At the AFQMC on cohesion (with the RPA's size correction) level, Zn4Te3Se (I-42m, tetragonal) shows an AFQMC atomization energy per atom of 2.56 eV per atom and a proportion of the cohesion energy arising from correlation effects of 44 %.
According to r²SCAN+rVV10, Zn2PdIrS5 (P1, triclinic) has a cell volume per atom of 18.3 Å³ per atom.